Computed values

Task: estimate the BEEF-vdW result for Cd1 Rh4 Sc2 Zn1 (P4/mmm, #123).
Answer: density of electronic states g(E) within roughly 0.4 eV on either side of the Fermi level 0.520 states/eV per atom

Q: What does DFT (PBEsol) give for Mg3 O8 V2 Zn1 (R$\bar{3}$m, #166)?
A: The calculated E$_g$ is 0.00 eV.

Task: estimate the HSE12 result for Ag3 Ba1 In4 (P4/mmm, #123).
Answer: density of electronic states g(E) within roughly 0.4 eV on either side of the Fermi level 0.361 states/eV per atom

Task: estimate the DFT-LDA result for a neutral Sn-site vacancy in Pd1 Sn1 Ti6 (Pm$\bar{3}$, #200) (cell size N$_{atoms}$ = 32).
Answer: density of electronic states g(E) within roughly 0.4 eV on either side of the Fermi level 1.394 states/eV per atom

Task: estimate the HSE06 hybrid DFT result for Al5 Co6 Ti1 (Cmmm, #65) (remark: doubtful: it includes the strain energy of another functional's geometry).
Answer: formation energy from the elements -0.43 eV/atom

Task: estimate the HSE06 hybrid DFT result for a neutral Pb-on-Cr antisite in K2PbCr2O8 (R-3m) (26-atom cell).
Answer: total spin magnetic moment of the cell 2 Bohr magnetons and maximum local spin moment 0.387 Bohr magnetons

Q: What does HSE06 hybrid DFT give for a neutral N interstitial in Y5Si3 (I4/mcm) (32-atom cell)?
A: The density of electronic states g(E) within roughly 0.4 eV on either side of the Fermi level is 0.747 states/eV per atom.

Task: estimate the PBEsol+DMFT result for Br1 Co1 Se1 (Pmmn, #59).
Answer: largest persistent d-electron local moment in the paramagnet 0.174 Bohr magnetons and maximum instantaneous local moment of a d shell 1.360 Bohr magnetons

Task: estimate the HSE06 hybrid DFT result for a Mg-on-Cu substitution in stannite-type Cu$_2$ZnGeTe$_4$ (1-in-8 replacement) (remark: doubtful: it includes the strain energy of another functional's geometry).
Answer: substitutional energy -0.65 eV

Task: estimate the HISS result for Mg2 Si1 Te4 (I$\bar{4}$2m, #121).
Answer: calculated largest gap near E$_F$ 2.601 eV and calculated highest occupied to lowest unoccupied eigenvalue gap 2.601 eV

Task: estimate the TM result for Al1 Pd3 Si4 Sr2 (P$\bar{4}$m2, #115).
Answer: density of electronic states g(E) within roughly 0.4 eV on either side of the Fermi level 0.378 states/eV per atom

Q: What does EAM (force field) give for Co5 Ni6 Pt1 (Pm, #6)?
A: The transverse elastic wave velocity in the polycrystal is 2.585 km/s and the Debye temperature (elastic) is 385.6 K.